Simulation summary

* substitutional Mn at the Al site of the Σ5 (310)[001] symmetric tilt grain boundary in CsCl-type RhAl, one solute atom per 0.84 nm²: PBEsol (remark: not checked against measurements) impurity segregation energy at the most favourable site with respect to a substitutional lattice site in bulk RhAl (negative = exothermic) 0.05 eV
* Rh on the Al site at the coincidence interface between RhAl(110) and O-terminated α-quartz SiO$_2$(0001), substituting for Al 0.8 Å from the interface plane, one antisite atom per 1.25 nm², matched at 10:6 surface cells, rotated by 0°, SiO2 strained by 0.9% and -1.1%: r2SCAN (remark: not checked against measurements; an idealized interface, with no sites tried inside the SiO2; the partner has distorted) E$_{seg}$ vs. substitutional solute in bulk RhAl (E$_{seg}$ < 0: segregation favored) 0.46 eV